compound & symmetry & system & method & smallest direct quasiparticle gap from G0W0 on top of r2SCAN [eV] & direct QP gap minus fundamental QP gap (G_0W_0 from r2SCAN) [eV] \\
\hline
BeZnSi2As4 & I-4 & start: r²SCAN & G0W0@r2SCAN & 2.00 & 0.00 \\